compound	symmetry	system	method	remark	result
TiTlPSe5	C2/m	-	AM05	-	hole effective mass (harmonic mean over directions) 1.000 m_e
Sn2ZrGeO8	I-4	-	DFT-PBEsol	doubtful	hole effective mass (harmonic mean over directions) 2.801 m_e
InGaSeTe	R3m	sheet, 1 layer	DFT (LDA)	-	hole effective mass (harmonic mean over directions) 0.188 m_e
InGaAl2SiO8	Cm	-	DFT-PBE	-	hole effective mass (harmonic mean over directions) 2.945 m_e; energy relative to the composition-weighted average of Ga2Al2SiO8 and In2Al2SiO8 in their C2/m forms 15.54 meV atom⁻¹